Simulation summary

| Compound | Symmetry | Case | Method | Theoretical energy band gap [eV] | observed |
|---|---|---|---|---|---|
| TaAs2 (tantalum diarsenide) | C2/m, monoclinic | -1.5% uniaxial deformation along [010] | SOGGA | 0.0 | - |
| chalcopyrite CdSiAs2 | I-42d | +2% uniaxial strain along [001] | sX-LDA | 1.1 | unstrained CdSiAs2 (chalcopyrite, I-42d): band gap 1.6 eV (298 K) |
| Pt2Fe5Pd | Imm2, orthorhombic | at the lattice parameters of Mn2Fe5Pd | HISS | 0.0 | - |
| NaAlAg2Cl6 | R3, rhombohedral | under 6 GPa pressure | hybrid DFT (HSE06) | 4.9 | - |
| LuBiO2 | R-3m, rhombohedral | - | DFT (r2SCAN) | 0.0 | - |
| GdAG garnet | - | - | DFT (PBEsol) | 3.6 | optical gap 5.87 eV (garnet, UV/vis absorption) |
| SnPbGe4Si10 | Amm2, orthorhombic | biaxially strained by +1.5% in the (010) plane | evGW@r2SCAN | 0.7 | - |
| ordered CaTe0.5Se0.5 | P4/mmm, tetragonal | - | hybrid DFT (HSE06) | 0.9 | - |
| Ca2NbIrO6 | Fm-3m, cubic | - | DFT (PBEsol) | 1.6 | - |
| Zr3Nb3Ir2 | Pmm2, orthorhombic | - | r2SCAN+D3(BJ)-ATM+SOC | 0.0 | - |
| Cd3Mg3TeS3Se2 | Cm, monoclinic | - | hybrid DFT (HSE06) | 2.1 | - |
| sigma-phase Ta2Al | - | biaxially strained by +2.4% in the (001) plane | DFT (PBEsol) | 0.0 | unstrained Ta2Al (P42/mnm): band gap 0 eV (metallic, no gap) |
| H2Ca2O3 | P-3m1, trigonal | -1.6% uniaxial deformation along [11-20] | hybrid DFT (HSE06) | 5.7 | - |
| Ir7Hg | Fm-3m, cubic | biaxially strained by -1.5% in the (111) plane, cell otherwise fixed | DFT (PBEsol) | 0.0 | - |
| Cs2RbSbF6 | I4/m | - | hybrid DFT (HSE06) | 5.3 | - |
| rutile VO2 | P42/mnm | +4.5% shear strain between [001] and [100] | LDA+SOC | 0.0 | unstrained VO2 (monoclinic, P21/c): band gap 0.7 eV (low-temperature semiconducting phase) |